{"formula": "α-cristobalite SiO2(101) surface with 4.9 NH2 groups per nm²", "case": "etch step (*O)2SiF2 + HF(g) → (*O)SiF3 + *OH (HF breaking the Si-O back bond; once the site has reacted with 1 HF), periodic slab with a lateral area of 1.63 nm²", "xc": "HSE06-D3(BJ)//r2SCAN+rVV10 with a ωB97M-V cluster correction", "remark": "not checked against measurements; the surface is metastable, as it has a lower form", "adsorption energy before reaction (negative if bound) [eV]": -0.60, "reaction energy (from the separated reactants to the product) [eV]": -0.10}
{"formula": "Si(111), with one Cl on each top Si atom", "case": "etch step (*Si)2SiCl2 + Cl(g) → (*Si)SiCl3 + *Si• (Cl• breaking the Si-Si back bond; once the site has reacted with 1 Cl2), 1.15 nm² cell", "xc": "HSE06-D3(BJ)//r2SCAN+rVV10 with a ωB97M-V cluster correction", "remark": "not checked against measurements; an adsorbed atom starts beneath the surface; includes the strain of a crowded layer; without the halogen atom's spin-orbit coupling", "adsorption energy before reaction (negative if bound) [eV]": -0.20}